elementary step WOF₄* + H* → WOF₃* + HF* on W(110)
functional: rev-vdW-DF2
remark: the saddle is only one stage's, and another may be higher; a lower path, on which other bonds change too, may exist; DFT didn't follow the whole path
W-F bond length in the transition state (breaking bond): 2.18 angstrom
F-H separation at the saddle point for the nascent bond: 1.16 angstrom
rigid-slab imaginary frequency at the first-order saddle point, given as a positive number: 792 1/cm
net QTAIM charge on the adsorbate in the transition state: -1.72 e
ZPE correction to the forward barrier: -0.08 eV

WO₂F₂(ads) → WO₂F(ads) + F(ads) on Si-terminated tetragonal WSi₂(112)
functional: rev-vdW-DF2
remark: the barrier may be too low, as DFT didn't follow the whole path
W-F bond length in the transition state (breaking bond): 2.58 angstrom
rigid-slab imaginary frequency at the first-order saddle point, given as a positive number: 69 1/cm
net QTAIM charge on the adsorbate in the transition state: -2.24 e
ZPE correction to the forward barrier: -0.02 eV